{"compound": "InGaO3 II", "method": "PBEsol", "ρ [g/cc]": 6.69, "energy above the convex hull of competing phases [meV/atom]": -2}
{"compound": "CdSb2O4", "space_group": "P42/mbc", "method": "r²SCAN", "ρ [g/cc]": 5.58, "energy above the convex hull of competing phases [meV/atom]": 5, "atomization energy per atom [eV atom⁻¹]": 3.85}
{"compound": "CsRbNi9In11", "space_group": "R3m", "method": "r2SCAN+rVV10", "ρ [g/cc]": 7.24, "energy above the convex hull of competing phases [meV/atom]": 15, "atomization energy per atom [eV atom⁻¹]": 3.62, "N(EF) [per eV per atom]": 0.46}
{"compound": "indium aluminum arsenide In2AlAs3", "space_group": "Cc, monoclinic", "method": "r2SCAN+rVV10", "ρ [g/cc]": 5.10, "energy above the convex hull of competing phases [meV/atom]": 3, "atomization energy per atom [eV atom⁻¹]": 3.48}
{"compound": "caesium permanganate", "space_group": "Pnma, orthorhombic", "method": "r2SCAN+rVV10", "ρ [g/cc]": 3.84, "energy above the convex hull of competing phases [meV/atom]": 12, "atomization energy per atom [eV atom⁻¹]": 4.24, "observed": "density = 3.597 g/cm³ (orthorhombic)"}
{"compound": "Ge34Sb5", "space_group": "P-1, triclinic", "method": "r2SCAN+rVV10", "ρ [g/cc]": 5.45, "energy above the convex hull of competing phases [meV/atom]": 70, "atomization energy per atom [eV atom⁻¹]": 3.83, "N(EF) [per eV per atom]": 0.06}
{"compound": "zirconium tantalum sulfide Zr2Ta4S", "space_group": "P4/nmm, tetragonal", "method": "r²SCAN", "ρ [g/cc]": 11.73, "atomization energy per atom [eV atom⁻¹]": 7.04, "N(EF) [per eV per atom]": 0.995}
{"compound": "Li2ZnGeS4", "space_group": "Pc, monoclinic", "method": "r²SCAN", "ρ [g/cc]": 2.90, "energy above the convex hull of competing phases [meV/atom]": -24, "atomization energy per atom [eV atom⁻¹]": 3.58, "observed": "Li2ZnGeS4 (α, orthorhombic): density = 2.922 g/cm³ (X-ray density)"}
{"compound": "scandium indium oxide Sc2In4O9", "space_group": "P-3c1, trigonal", "method": "r²SCAN", "ρ [g/cc]": 6.18, "energy above the convex hull of competing phases [meV/atom]": 41, "atomization energy per atom [eV atom⁻¹]": 5.36}
{"compound": "In2SbSe2", "space_group": "P-3m1, trigonal", "method": "r2SCAN+rVV10", "ρ [g/cc]": 5.47, "energy above the convex hull of competing phases [meV/atom]": 16, "atomization energy per atom [eV atom⁻¹]": 3.21}
{"compound": "Ag2CdO(CO3)", "space_group": "Pmma, orthorhombic", "method": "r2SCAN+rVV10", "ρ [g/cc]": 6.27, "energy above the convex hull of competing phases [meV/atom]": 137, "atomization energy per atom [eV atom⁻¹]": 4.24}
{"compound": "Li6GeTe", "space_group": "I41/amd", "method": "r2SCAN+rVV10", "ρ [g/cc]": 3.07, "energy above the convex hull of competing phases [meV/atom]": 14, "atomization energy per atom [eV atom⁻¹]": 2.67}
{"compound": "yttrium aluminum carbide YAl3C3", "space_group": "R3m, rhombohedral", "method": "r²SCAN", "ρ [g/cc]": 3.89, "energy above the convex hull of competing phases [meV/atom]": 14, "atomization energy per atom [eV atom⁻¹]": 5.81}
{"compound": "NbV9O10", "space_group": "I41/a", "method": "r2SCAN+U", "ρ [g/cc]": 5.78, "energy above the convex hull of competing phases [meV/atom]": 112}
{"compound": "Ta6B4C5", "space_group": "C2/m, monoclinic", "system": "without spin polarization", "method": "r²SCAN", "ρ [g/cc]": 12.95, "atomization energy per atom [eV atom⁻¹]": 7.94, "N(EF) [per eV per atom]": 0.241}
{"compound": "BaTa9Nb4Bi2 intermetallic", "space_group": "P4/nmm, tetragonal", "system": "without spin polarization", "method": "r²SCAN", "ρ [g/cc]": 11.67, "atomization energy per atom [eV atom⁻¹]": 6.56, "N(EF) [per eV per atom]": 1.044}
{"compound": "ordered Hg0.25Zn2.75Ga0.5Al0.5S4Cl", "space_group": "P-4, tetragonal", "method": "r2SCAN+rVV10", "ρ [g/cc]": 3.87, "energy above the convex hull of competing phases [meV/atom]": 30, "atomization energy per atom [eV atom⁻¹]": 3.46}
{"compound": "chromium disilicide", "space_group": "I4/mmm, tetragonal", "method": "r²SCAN", "ρ [g/cc]": 5.16, "energy above the convex hull of competing phases [meV/atom]": -123, "atomization energy per atom [eV atom⁻¹]": 4.54, "N(EF) [per eV per atom]": 0.05, "observed": "CrSi2 (C40, P6222): density = 4910 kg/m³, or 4.91 g/cm³"}
{"compound": "La16Ni7CrO24F16", "space_group": "P-1, triclinic", "method": "r2SCAN+U", "ρ [g/cc]": 6.47, "energy above the convex hull of competing phases [meV/atom]": 119}
{"compound": "KLi2Ba2H5Cl2", "space_group": "I4/mmm, tetragonal", "method": "r²SCAN", "ρ [g/cc]": 3.06, "energy above the convex hull of competing phases [meV/atom]": 68, "atomization energy per atom [eV atom⁻¹]": 2.97}
{"compound": "C3H3O3N3", "space_group": "C2/c, monoclinic", "method": "r2SCAN+rVV10", "ρ [g/cc]": 1.88, "energy above the convex hull of competing phases [meV/atom]": -12, "atomization energy per atom [eV atom⁻¹]": 5.13}
{"compound": "trihafnium tetranitride", "space_group": "Pnma, orthorhombic", "method": "r²SCAN", "ρ [g/cc]": 11.97, "energy above the convex hull of competing phases [meV/atom]": 83, "atomization energy per atom [eV atom⁻¹]": 7.25, "observed": "Hf3N4 (cubic (c-Hf3N4), I-43d): density = 13.06 g/cm³"}
{"compound": "Y3TaN4", "space_group": "Cmmm", "method": "r²SCAN", "ρ [g/cc]": 7.90, "energy above the convex hull of competing phases [meV/atom]": 67, "atomization energy per atom [eV atom⁻¹]": 6.68, "N(EF) [per eV per atom]": 0.21}
{"compound": "CsRbLiPO4", "space_group": "Pnma, orthorhombic", "method": "r²SCAN", "ρ [g/cc]": 3.84, "energy above the convex hull of competing phases [meV/atom]": 15, "atomization energy per atom [eV atom⁻¹]": 4.66}